Simulation summary

Task: estimate the hybrid DFT (HSE06) result for PtS-type platinum(II) oxide.
Answer: calculated min. direct gap 0.996 eV

Q: What does HSE06@PBE give for an isolated sheet of WMo2S3Se3 (Cm) (layer number N = 1)?
A: The calculated min. direct gap is 2.240 eV.

Task: estimate the HSE06@PBE result for Bi2Sb2Se3Te3 (Cm).
Answer: calculated min. direct gap 1.095 eV

Q: What does DFT (PBEsol) give for a (001) film of GeO2 (about 11 Å thick)?
A: The calculated min. direct gap is 2.115 eV.

Q: What does hybrid DFT (HSE06) give for the (100) surface of Pb6S3SeTe2 (C2/m) (19.8 Å film)?
A: The calculated min. direct gap is 0.972 eV.

Q: What does HSE06@PBE give for an isolated sheet of ordered Sn0.5Ge0.5Se (Pmc21) (layer count 2)?
A: The calculated min. direct gap is 1.288 eV.

Task: estimate the DFT (r2SCAN) result for gallium phosphide(110) (slab thickness = 3.8 Å).
Answer: calculated min. direct gap 2.419 eV
In the lab, bulk GaP (zincblende, F-43m) shows a smallest direct gap of 2.78 eV (300 K).

Task: estimate the MS2 result for β-silicon nitride (P63/m).
Answer: calculated min. direct gap 4.958 eV
In the lab, Si3N4 (c (cubic), Fd-3m) shows a band gap of 4.8 eV.